Computed values

When rhodium interstitial in amorphous GeSe (mean over the most stable site of each cell) is calculated with r²SCAN+rVV10 on r²SCAN geometries (remark: not checked against measurements; a learned potential made the glass), the transition level (3+/+) above Ev is 0.10 eV and the donor level (+/0) above Ev is 0.48 eV.
We ran HSE06 hybrid DFT on the (N_O + N_O) complex in alpha-quartz GeO2 (space group #152) (global-minimum configuration found for each charge state) (remark: the pair may not be bound; its two charges lie on unlike sites or axes; not checked against measurements) and found that its transition level (0/2-) above Ev is 4.26 eV, its pressure coefficient of ε(0/-2) − EV is 84 meV/GPa and its pressure derivative of the (0/-2) level depth below the conduction-band minimum is -28 meV/GPa.
When the (Ga_Si + C_i) complex in 4H-SiC (space group #186) (global-minimum configuration found for each charge state) is calculated with r2SCAN meta-GGA (remark: its two charges lie on unlike sites or axes; not checked against measurements), the donor level (+/0) above Ev is 1.20 eV, the pressure coefficient of ε(+1/0) − EV is 0 meV/GPa and the pressure derivative of the (+1/0) level depth below the conduction-band minimum is 3 meV/GPa.
We ran r²SCAN with HSE06 band edges on the Ag_i defect in cubic La2O3 (remark: a lower state may be missing; less sure for a partly filled d or f shell; r2SCAN misplaces the host's 4f levels; the carriers may be the host's own; the host's gap may be too narrow) and found that its triple donor level (3+/2+) above Ev is 0.64 eV, its triple donor level (3+/2+) below Ec is 4.29 eV, its double donor level (2+/+) above Ev is 0.89 eV, its double donor level (2+/+) below Ec is 4.03 eV, its transition level (+/-) above Ev is 3.92 eV and its transition level (+/-) below Ec is 1.00 eV.